Simulation summary

Formula	System	Theory	Remark	Result
surface step CH₂CHCHCH₂* + O* → CH₂CHCCH₂* + OH* on the (111) face of iridium	-	RPBE//rev-vdW-DF2	not checked against measurements	ΔE_r (each adsorbed species calculated separately) -0.07 eV
clean Si0.25Ge0.75(001)-2×1	band of the Si-H stretch of SiH bonded to two Cl and Si (one mode per cell) at the reacting site after the step SiH2Cl2(g) → SiHCl2* + H* (at the two atoms of one dimer (bare Si and bare Si)), simulation cell of 2.5 nm²	rev-vdW-DF2	the product may have lower forms	mean bond distance of the stretching bonds 1.494 Å
monoclinic HfO₂	Ti replacing Hf (Ti_Hf), N↑ − N↓ equivalent to 1 μB at q = +1 and 0 μB at q = 0	HISS	the host itself traps this carrier about as well; this method missed its lab check	(+/0) CTL above the VBM 0.84 eV; (+/0) CTL below the CBM 5.74 eV
Cl segregated to the coincidence interface between Mo(110) and Ru(0001)	areal solute density 1/1.05 nm⁻², commensurate 15:16 surface cells, θ = 24.7°, ε(Ru) = 3%, 0.9%	RPBE	not checked against measurements; an idealized interface, with no sites tried inside the Ru	E_seg,min (from a bulk Mo substitutional site, negative if bound) -1.19 eV
F atom transfer from adsorbed AlClF₂ to the Al-terminated Al₃Ti(110) surface, leaving AlClF*	-	optB88-vdW//rev-vdW-DF2	the same calculation in rev-vdW-DF2 missed its lab check	E_TS − E_IS, with the adsorbed reactant as initial state 0.66 eV; saddle-point energy with respect to the gaseous reactant -1.54 eV
hydroxylated α-Al₂O₃(0001) surface with 15.3 bridging OH groups per nm²	Al atom (in AlCl; bonded to Cl, and to 3 O of the surface) of the adsorbed product of the step O-H* + O-AlMeCl* → (O)2AlCl* + CH4 (earlier: AlMe2Cl monomer binds at O-H and loses Me as CH4), coverage = 0.73/nm2	r²SCAN ΔSCF on r²SCAN+rVV10 geometries	its lab check passed, but had no case like this; its calibration, in a metal, may not carry over; the product may have lower forms	Al 2p3/2 binding energy (referenced to the vacuum level of the adsorbate-free surface, calibrated to one measured line) 78.04 eV
CN/RuSi(110), CsCl-type, Ru/Si-terminated surface	A = 0.97 nm²	optB88-vdW//rev-vdW-DF2	not checked against measurements; lies above a mixture of thinner and denser layers in rev-vdW-DF2	E_f/adsorbate (mean) at 5.1 per nm², gas references CH₄, NH₃ and H₂ 2.69 eV
Sn solute at the Σ5(310)[001] STGB in fcc Au	solute coverage of one atom per 0.54 nm²	RPBE	the same calculation in r2SCAN missed its lab check	E_seg,min (from a bulk Au substitutional site, negative if bound) -0.52 eV
polar orthorhombic (Pca21) Hf0.5Zr0.5O2 with Be on 3.12% of the cation sites and compensating vacancies on 1.56% of the O sites	(001) film at 0% biaxial strain, one quasi-random Zr16Hf15BeO63 cell, single domain, axis 1 the long one and 3 along the polarization as counted from fluorite	GGA-PBEsol	not checked against measurements	C44 80 GPa; C55 76 GPa; C66 111 GPa
gaseous Co(SiCl3)(CO)	name: carbonyl(trichlorosilyl)cobalt	ωB97M-V//ωB97X-D3(BJ)	-	spin degeneracy of the electronic ground state 3
Al-terminated CsCl-type NiAl(100) under a thin melt-quenched TaN layer	layer of 44 atoms per nm², mean of 2 samples, 131 Å² surface cell	PBEsol + Boltzmann transport	the same calculation in r2SCAN missed its lab check on pure metals; a learned potential made the layer	1 − p, with p the Fuchs specularity parameter (0 for specular reflection) 0.768; thickness-normalised excess resistivity Δρ·d for one surface of a thick film 8.80 μΩ cm nm
gas-phase dissociative ionization e⁻ + InBr3(py) → InBr2(py)⁺ + Br + 2 e⁻	py: pyridine	PBE0-D3(BJ)//ωB97X-D3(BJ)	not checked against measurements	thermodynamic threshold (T = 0 K) 9.76 eV